Simulation summary

Formula	Space group	Case	Functional	Remark	Result
Si	#227	Si knock-on, bonded to 4 Si, 144-atom cell at 0 K, kicked along [1 0.31 -0.38], 56° from pointing at a bonded neighbour, on a line that passes 0.2 Å from the Si atom 4.5 Å ahead, one trajectory after a recoil of 17.2 eV	r2SCAN molecular dynamics	-	time of maximum potential energy 102.8 fs; displacement of the primary knock-on atom from its lattice site at maximum potential energy 3.32 Å; minimum Si–Si distance reached in the cell 1.80 Å
HfO2	-	O knock-on, monoclinic baddeleyite structure, axes a < b < c, β = 99°, bonded to 4 Hf, 192-atom cell at 0 K, kicked about 3° off [010], 48° from pointing at a bonded neighbour, on a line that passes 0.4 Å from the O atom 2.7 Å ahead, one trajectory after a recoil of 24.8 eV	r2SCAN molecular dynamics	may be off, as a trajectory didn't conserve energy well	time of maximum potential energy 24.2 fs; displacement of the primary knock-on atom from its lattice site at maximum potential energy 2.60 Å; minimum Hf–Hf distance reached in the cell 3.02 Å; d_min(Hf–O) reached in the cell 1.60 Å; minimum O–O distance reached in the cell 1.23 Å
SiC	#186	Si knock-on, 4H polytype, on one of the polytype's inequivalent sites, bonded to 4 C, 192-atom cell at 0 K, kicked about 3° off [10-10], 17° from pointing at a bonded neighbour, on a line that passes 0.5 Å from the C atom 1.8 Å ahead, one trajectory after a recoil of 24.8 eV	r2SCAN molecular dynamics	-	time of maximum potential energy 39.3 fs; displacement of the primary knock-on atom from its lattice site at maximum potential energy 1.59 Å; minimum C–C distance reached in the cell 1.15 Å; d_min(C–Si) reached in the cell 1.33 Å; minimum Si–Si distance reached in the cell 2.18 Å
MgO	#225	O knock-on, bonded to 6 Mg, 184-atom cell at 0 K, kicked about 3° off [111], 53° from pointing at a bonded neighbour, on a line that passes 0.2 Å from the Mg atom 3.6 Å ahead, one trajectory after a recoil of 67.5 eV	r2SCAN molecular dynamics	-	time of maximum potential energy 52.7 fs; displacement of the primary knock-on atom from its lattice site at maximum potential energy 2.70 Å; minimum Mg–Mg distance reached in the cell 1.65 Å; d_min(Mg–O) reached in the cell 1.02 Å; minimum O–O distance reached in the cell 1.20 Å